Within HSE06, Rb2TeBr4I2 in C2/m is found to have a computed smallest direct gap of 2.610 eV.

CaCu2SiS4 in I-42m was studied in PBEsol, where its bulk modulus equals 69 GPa.

SrAlAgSn2 in I-4m2 was studied in PET-OMat-S (machine-learned potential), where its volume equals 26.7 Å³ per atom.

Within evGW0@r2SCAN, Ba2Nb2O7 in C2/m (-1.5% uniaxial strain along [010]) is found to have a computed band gap of 5.95 eV.

BaSrBiF in P4/nmm was studied in PBEsol, where its volume equals 31.7 Å³ per atom.

SrPdCd4 in F-43m was studied in LAK, where its formation energy equals -0.20 eV per atom.

TaNbCSe2 in C2/m was studied in r2SCAN+D3(BJ), where its density equals 8.518 g/cm³, its mean distance to the nearest neighbour equals 2.384 Å, its lattice constant a equals 18.22 Å, its lattice constant b equals 3.319 Å, its lattice constant c equals 5.754 Å and its β of the conventional cell equals 95.95 °.

LiMgBi in R-3m was studied in PBEsol, where its hole mass (harmonic mean over directions) equals 0.132 m_e, its shear modulus (Hill average) equals 20.51 GPa, its Young's modulus (Hill average) equals 50.44 GPa, its Poisson's ratio (Hill average) equals 0.229 and its longitudinal speed of sound in a polycrystal equals 3.359 km/s.

Within r2SCAN+D3(BJ), CaCu2O4 in I41/a is found to have a volume of 10.8 Å³ per atom.

Ga5AlP4Sb2 in Pmm2 (-0.75% biaxial strain in the (001) plane) was studied in HSE06, where its computed band gap equals 1.01 eV.

Within PET-OMat-S (machine-learned potential), monoclinic NiP2 in C2/c (-1.5% biaxial strain in the (010) plane) is found to have an energy relative to the unstrained cell of 4.922 meV/atom and a mean in-plane stress, positive in tension of -3.639 GPa.

KInSe in Cmcm was studied in r2SCAN, where its elastic Debye temperature equals 196.9 K.

Within HISS, SnSi3 in P-4m2 is found to have a computed smallest direct gap of 1.248 eV.

Within HSE06, Ti2TaMo3 in P4mm is found to have a lowest optical phonon at the zone centre (negative if imaginary) of -35.44 cm⁻¹.

Within PBEsol+D3, barium zincate in Cmcm (at 10 GPa) is found to have a computed smallest direct gap of 2.652 eV.

Within PBEsol, InGaP2 in P3m1 (at 1.5 GPa) is found to have a volume of 22.2 Å³ per atom.

Within r2SCAN, NaIn3P2Te2 in P-4m2 (-3% biaxial strain in the (001) plane) is found to have a volume of 30.4 Å³ per atom.

Within PET-OMAD-S (machine-learned potential), PdGa2 in Fm-3m is found to have a volume of 17.1 Å³ per atom.

Within PET-OMat-S (machine-learned potential), ZnZrO3 in R-3 is found to have a lowest optical phonon at the zone centre (negative if imaginary) of 112.4 cm⁻¹, a mean lattice thermal conductivity at 300 K of 3.257 W/(m K), a lattice thermal conductivity across the c axis at 300 K of 3.487 W/(m K), a lattice thermal conductivity along the c axis at 300 K of 2.797 W/(m K) and a mean lattice thermal conductivity at 300 K with a single isotope of each element of 3.273 W/(m K).

ZnIr2S4 in Fd-3m was studied in PET-OMAD-S (machine-learned potential), where its shear modulus (Hill average) equals 52.00 GPa, its Young's modulus (Hill average) equals 135.2 GPa, its elastic constant C11 equals 179.7 GPa, its elastic constant C12 equals 79.61 GPa, its elastic constant C44 equals 53.34 GPa and its Poisson's ratio (Hill average) equals 0.300.

BePbSb2 in I-42d was studied in HSEsol, where its volume equals 28.2 Å³ per atom.

Within r2SCAN, In3Al4P4As3 in R3m (on the lattice of In3Ga4P4As3) is found to have a mean distance to the nearest neighbour of 2.446 Å and a mean distance from the Al site to its 4 nearest neighbours of 2.446 Å.

Within r2SCAN, MgPb2ZnSe4 in P-42m is found to have a mean electron effective mass of 0.30 electron masses.

CuPt-ordered Ga2AsSb in R3m was studied in OFR2, where its volume equals 25.3 Å³ per atom.

Within r2SCAN, Ca2Rh3Ni in R-3m (+2% uniaxial strain along [1-100]) is found to have a lattice constant a of 5.377 Å, a lattice constant c of 12.42 Å, a density of 7.275 g/cm³, a mean distance to the nearest neighbour of 2.718 Å, a shortest distance from Rh to its first shell of neighbours of 2.577 Å and a longest distance from Rh to its first shell of neighbours of 2.689 Å.

LaSc2Cu in P4mm was studied in HSE12s (remark: without LO-TO splitting), where its highest zone-center phonon frequency equals 196 cm⁻¹.

InS3 in P1 was studied in LDA, where its mean electron effective mass equals 0.35 electron masses.

Within PBEsol, Cd3ZnSe4 in R3m (at 4 GPa) is found to have a volume of 25.0 Å³ per atom.

CsLiZnS2 in I-4m2 was studied in LDA, where its formation energy equals -1.35 eV per atom.

Zr6Al2P in P-62m was studied in PBEsol, where its resistivity at 300 K equals 68.4 μΩ cm.

B4PAsSb2 in R3m (+1% uniaxial strain along [11-20]) was studied in PET-OMAD-S+D3(BJ) (machine-learned potential) (remark: without LO-TO splitting), where its highest zone-center phonon frequency equals 773 cm⁻¹.

ZrCu2Ga in Fm-3m (-2.25% uniaxial strain along [111]) was studied in HSE06, where its computed band gap equals 0.00 eV.